Computed values

* cubic OsSi [#221], missing osmium atom: RPBE (remark: the same calculation in r2SCAN missed its lab check on diffusion in compounds) E_f,eff (300 °C, stoichiometric composition) 0.97 eV
* Cu adatom on Al/Cu-terminated θ-CuAl2(101), surface reconstructed within the as-cleaved cell, lowest-energy structure found: RPBE (remark: not checked against measurements; its lowest form is Cu on Al's site plus Al adatom; this form of the face wouldn't be stable in equilibrium) effective formation energy (stoichiometric bulk reference, 300 °C) 0.16 eV
* the Al vacancy on Al-terminated C2/m CuAl(110), ideal cut, lowest-energy termination, cell with β = 125°: PBEsol (remark: not checked against measurements; a lower form of the defect may exist; this ideal face wouldn't be stable in equilibrium) effective formation energy (stoichiometric bulk reference, 300 °C) 0.23 eV
* Si vacancy on Ni/Si-terminated fluorite NiSi2(331), ideal surface with the energetically preferred termination: RPBE (remark: not checked against measurements; which defect holds an off-stoichiometry is unsure; this ideal face wouldn't be stable in equilibrium) effective formation energy (stoichiometric bulk reference, 300 °C) 0.82 eV
* the Al vacancy on Al/Zr-terminated L12 Al3Zr(111), ideal cut: PBEsol (remark: not checked against measurements) effective formation energy (stoichiometric bulk reference, 300 °C) 1.77 eV
* tetragonal Al3Ta [#139], missing aluminum atom, Strukturbericht D0_22: r2SCAN (remark: this method missed its lab check on diffusion in compounds) E_f,eff (300 °C, stoichiometric composition) 1.68 eV
* Au adatom on Au-terminated fluorite AuAl2(100), ideal surface with the energetically preferred termination: r2SCAN (remark: not checked against measurements; its lowest form is Al vacancy plus Al adatom plus Au adatom; this ideal face wouldn't be stable in equilibrium) effective formation energy (stoichiometric bulk reference, 300 °C) -0.12 eV
* tetragonal Al3Nb [#139], missing niobium atom, Strukturbericht D0_22: PBEsol (remark: the same calculation in r2SCAN missed its lab check on diffusion in compounds) E_f,eff (300 °C, stoichiometric composition) 1.74 eV